Simulation summary

Cmcm SnSe(010)/P63/mmc SrIn2P2(0001) interface, coincidence cell 2 by r²SCAN+rVV10 => work of interfacial separation 0.860 J/m^2, shortest interfacial contact distance 2.66 Å, interface dipole potential step ΔV -0.496 eV
P4/nmm SrHBr(001)/F-43m InP(100) interface by r²SCAN+rVV10 => work of interfacial separation 0.469 J/m^2, shortest interfacial contact distance 3.03 Å, interface dipole potential step ΔV -0.208 eV
I4/mmm TiAl3(112)/Fm-3m HfO2(110) interface by r²SCAN+rVV10 (remark: this method failed a lab check: work of separation) => work of interfacial separation 1.48 J/m^2
Fm-3m Ag(110)/Pna21 BeSiN2(010) interface by r²SCAN+rVV10 (remark: this method failed a lab check: work of separation) => work of interfacial separation 1.14 J/m^2
Pm-3m MgPd(111)/Fd-3m LaNi2(111) interface by r²SCAN+rVV10 => work of interfacial separation 2.42 J/m^2, shortest interfacial contact distance 2.59 Å, work function of MgPd minus that of LaNi2 1.73 eV
Fd-3m La2Zr2O7(110) on Pm-3m KTaO3(110) by r²SCAN+rVV10 => work of interfacial separation 1.27 J/m^2, shortest interfacial contact distance 2.00 Å, interface dipole potential step ΔV 0.198 eV
R-3m RbLuO2(0001)/P63/mmc WSe2(0001) interface by r²SCAN+rVV10 => work of interfacial separation 0.335 J/m^2, shortest interfacial contact distance 3.67 Å, interface dipole potential step ΔV -2.62 eV
Pm-3n W(111) on R-3m Y2C(0001) by r²SCAN+rVV10 => work of interfacial separation 3.32 J/m^2, shortest interfacial contact distance 3.14 Å, work function of W minus that of Y2C 0.466 eV
I4/mmm CsAuCl3(001)/P4/nmm WO3(001) interface by r²SCAN+rVV10 => work of interfacial separation 0.173 J/m^2, shortest interfacial contact distance 3.11 Å, interface dipole potential step ΔV -1.35 eV
Fm-3m Pd(100)/I4/mmm TiAl3(001) interface by r²SCAN+rVV10 => work of interfacial separation 5.79 J/m^2, shortest interfacial contact distance 2.53 Å, work function of Pd minus that of TiAl3 0.988 eV
C2/m As2Te3(001)/P4/nmm TmOI(001) interface by r²SCAN+rVV10 => work of interfacial separation 0.233 J/m^2, shortest interfacial contact distance 3.70 Å, interface dipole potential step ΔV 0.186 eV
P63/mmc AuSn(10-11)/Pm-3m LaPd3(100) interface by r²SCAN+rVV10 => work of interfacial separation 2.82 J/m^2, shortest interfacial contact distance 2.64 Å, work function of AuSn minus that of LaPd3 -0.420 eV
P63/mmc LaSeF(0001)/P-3m1 ZrS2(0001) interface by r²SCAN+rVV10 => work of interfacial separation 0.207 J/m^2, shortest interfacial contact distance 2.75 Å, interface dipole potential step ΔV -0.983 eV
F-43m ZnSe(100) on P63/mmc WSe2(0001), fit 2 by r²SCAN+rVV10 => work of interfacial separation 0.318 J/m^2, shortest interfacial contact distance 2.91 Å, interface dipole potential step ΔV 0.503 eV
P21212 Pd7Se4(100)/Fd-3m ZrW2(100) interface by r²SCAN+rVV10 => work of interfacial separation 4.67 J/m^2, shortest interfacial contact distance 2.56 Å, work function of Pd7Se4 minus that of ZrW2 1.45 eV
film of Sn(100) on rutile-type TiO2(101) by r²SCAN+rVV10 (remark: this method failed a lab check: a work of adhesion's change between two substrates) => work of separation (WoS) 0.490 J/m^2, W_adh (upper limit 2 × metal surface energy) 0.494 J/m^2, angle of contact 99.7 degrees
Fd-3m ScNi2(111)/Fm-3m Cu(111) interface by r²SCAN+rVV10 => work of interfacial separation 3.93 J/m^2, shortest interfacial contact distance 2.45 Å, work function of ScNi2 minus that of Cu -0.221 eV
F-43m GaAs(110) on Fd-3m La2Zr2O7(110) by r²SCAN+rVV10 => work of interfacial separation 0.800 J/m^2, shortest interfacial contact distance 1.92 Å, interface dipole potential step ΔV 1.84 eV
R3m Sb2TeSe2(0001) on F-43m InP(111)B by r²SCAN+rVV10 => work of interfacial separation 0.413 J/m^2, shortest interfacial contact distance 3.20 Å, interface dipole potential step ΔV -0.587 eV
Pnnm FeSe2(010)/P212121 BaSiO3(001) interface, coincidence cell 2 by r²SCAN+rVV10 => work of interfacial separation 0.420 J/m^2, shortest interfacial contact distance 2.91 Å, interface dipole potential step ΔV 0.970 eV
I4/mmm Gd2BiO2(103)/R-3m PtCoO2(01-12) interface by r²SCAN+rVV10 => work of interfacial separation 1.53 J/m^2, shortest interfacial contact distance 1.92 Å, work function of Gd2BiO2 minus that of PtCoO2 -1.13 eV
P-3m1 BaMg2As2(0001)/Fm-3m BaF2(111) interface by r²SCAN+rVV10 => work of interfacial separation 1.22 J/m^2, shortest interfacial contact distance 1.98 Å, interface dipole potential step ΔV 1.40 eV
Fm-3m LaMg3(110) on Im-3m Mo(110) by r²SCAN+rVV10 => work of interfacial separation 2.94 J/m^2, shortest interfacial contact distance 2.76 Å, work function of LaMg3 minus that of Mo -0.997 eV
Fm-3m Ac(111)/Fm-3m AcH2(111) interface by r²SCAN+rVV10 => work of interfacial separation 1.37 J/m^2, shortest interfacial contact distance 2.54 Å, work function of Ac minus that of AcH2 0.770 eV